DFT results

With r2SCAN, we obtain for a substitutional Li impurity at the Zn site (site 1 of 4) in monoclinic Cd3HgS8Zn4 (Pm, No. 6) (1 out of 8) a lattice constant a of 6.881 Å, a lattice constant b of 3.955 Å, a lattice constant c of 13.34 Å, a mean distance from the doped site to its 4 nearest neighbours of 2.404 Å and a change in volume per atom of -0.256 %.
With r2SCAN, we obtain for a substitutional Sb impurity at the Sn site in antiperovskite CCo3Sn (1 out of 7) a lattice constant a of 3.825 Å, a mean distance from the doped site to its 12 nearest neighbours of 2.694 Å and a change in volume per atom of 0.051 %.
With r2SCAN, we obtain for Tl substituting for In in In2GaAl4P7 (Imm2) (1 in 4) a lattice constant a of 3.954 Å, a lattice constant b of 27.71 Å, a lattice constant c of 5.609 Å, a mean distance from the doped site to its 4 nearest neighbours of 2.572 Å and a change in volume per atom of 0.394 %.
With r2SCAN, we obtain for a substitutional Au impurity at the Pt site in rhombohedral AlBaCaPt (R3m, No. 160) (doped with 14.3% gold) a lattice constant a of 4.393 Å, a lattice constant c of 24.42 Å, a mean distance from the doped site to its 3 nearest neighbours of 2.613 Å and a change in volume per atom of 0.774 %.
With r2SCAN+D3(BJ), we obtain for trigonal Se6Sn2Zr (P-3m1, No. 164) a lattice constant a of 3.812 Å and a lattice constant c of 18.66 Å.
Calculations on As substituting for Se in CdHg3Se4 (I-42m) (1 in 16) with r2SCAN yield a lattice constant a of 6.167 Å, a lattice constant c of 12.34 Å, a mean distance from the doped site to its 4 nearest neighbours of 2.575 Å and a change in volume per atom of -0.349 %.
Calculations on cubic Cl6Cs2FeLi (Fm-3m, No. 225) with HSE06 (remark: not the ground state) yield a lattice constant a of 10.21 Å, a density of 3.377 g/cm³, a mean distance to the nearest neighbour of 2.679 Å and a shortest distance between two atoms of 2.409 Å.
Calculations on Cd substituting for Co in Co3Si (P63/mmc) (1 in 18) with r2SCAN yield a lattice constant a of 4.966 Å, a lattice constant c of 3.961 Å, a mean distance from the doped site to its 12 nearest neighbours of 2.553 Å and a change in volume per atom of 4.012 %.
With r2SCAN, we obtain for a substitutional Co impurity at the Ge site in A15 triniobium germanide (1 out of 8) a lattice constant a of 5.135 Å, a mean distance from the doped site to its 12 nearest neighbours of 2.857 Å and a change in volume per atom of -0.667 %.
Calculations on a substitutional Ge impurity at the Bi site in rhombohedral AlBiF6 (R-3, No. 148) (1 out of 4) with r2SCAN yield a lattice constant a of 5.128 Å, a lattice constant c of 14.00 Å, a mean distance from the doped site to its 6 nearest neighbours of 2.024 Å and a change in volume per atom of -3.984 %.
With HSE06+D3, we obtain for Ga9TeSe5S3 (P31m) (middle pair) a lattice constant a of 6.470 Å, a lattice constant c of 24.47 Å and a shortest distance between the two Te atoms of 5.101 Å.
Calculations on Mg substituting for Ti (site 3 of 3) in Ti5Ir3 (P4/mmm) (1 in 20) with r2SCAN yield a lattice constant a of 3.068 Å, a lattice constant c of 12.92 Å, a mean distance from the doped site to its 14 nearest neighbours of 2.918 Å and a change in volume per atom of 0.313 %.
Calculations on Br substituting for Te in Ba2AuTe2F2 (P-4m2) (1 in 8) with r2SCAN yield a lattice constant a of 4.609 Å, a lattice constant c of 8.920 Å, a mean distance from the doped site to its 2 nearest neighbours of 3.403 Å and a change in volume per atom of 1.249 %.
With PBEsol, we obtain for Ba2AuSe (Pmmn) a lattice constant a of 4.551 Å, a lattice constant b of 6.556 Å, a lattice constant c of 9.418 Å, a density of 6.507 g/cm³, a mean distance to the nearest neighbour of 3.251 Å and a shortest distance between two atoms of 3.224 Å.
Calculations on monoclinic Cu2HgSSnTe3 (Cm, No. 8) with r2SCAN yield a lattice constant a of 8.604 Å, a lattice constant b of 8.628 Å and a lattice constant c of 7.347 Å.
With r2SCAN+D3(BJ), we obtain for monoclinic Hf2S5Te3Zr2 (Pm, No. 6) a lattice constant a of 6.485 Å, a lattice constant b of 3.718 Å, a lattice constant c of 13.04 Å, a density of 5.733 g/cm³, a mean distance to the nearest neighbour of 2.629 Å and a β of the conventional cell of 94.23 °.